First-principles data

We ran PET-OMat-S+D3(BJ) (machine-learned potential) on VNO2F6 [Cmmm] (at 3 GPa) and found that its lowest zone-centre optic mode frequency (negative when imaginary) is 36.57 1/cm.
When Sr4ZrPb3O12 [No. 2] (-1.6% biaxial strain in the (010) plane) is calculated with DFT (r2SCAN), the lowest zone-centre optic mode frequency (negative when imaginary) is 77.56 1/cm, the average electronic part of the relative permittivity is 4.989 and the static refractive index n(0) averaged over directions is 2.233.
We ran MACE-MPA-0 (machine-learned potential) on MgZn3O4 [No. 115] (on the lattice of CdZn3O4) and found that its lowest zone-centre optic mode frequency (negative when imaginary) is 97.36 1/cm.
We ran MACE-MPA-0 (machine-learned potential) on PdAuAgIn2 [No. 156] (on the lattice of NiAuAgIn2) and found that its lowest zone-centre optic mode frequency (negative when imaginary) is 57.41 1/cm.